At the GGA-PBEsol level, the (10-10) surface of CaLa2ZrO6 (R-3) (3.4 Å film) shows a calculated lowest direct bandgap of 3.081 eV.

According to HSE, ordered In0.8Ga0.2P0.8As0.2 (010) (No. 44) (8.2 Å film) has a calculated lowest direct bandgap of 1.854 eV.

According to HSE, HgC4N2H4Br2 (C2/m) (remark: doubtful: this method may have relaxed the cell to another structure than the given one) has a calculated lowest direct bandgap of 4.063 eV.

According to HSE, the (110) surface plane of cotunnite (lead chloride) (No. 62) (3.6 Å film) has a calculated lowest direct bandgap of 4.471 eV. As measured, bulk PbCl2 (orthorhombic, Pnma) has a band gap of 4.88 eV (298 K).

According to HSE, Sb6S2Te7 (C2/m) has a calculated lowest direct bandgap of 0.549 eV.

According to TASK, the (100) surface plane of magnesium sesquicarbide (Mg2C3) (No. 58) (10.5 Å film) has a calculated lowest direct bandgap of 2.558 eV.

At the HSE level, potassium hexafluorophosphate (KPF6) (No. 148) (remark: doubtful) shows a calculated lowest direct bandgap of 9.741 eV.

According to GGA-PBEsol, In3 N2 P1 (100) (No. 44) (7.4 Å film) has a calculated lowest direct bandgap of 0.883 eV.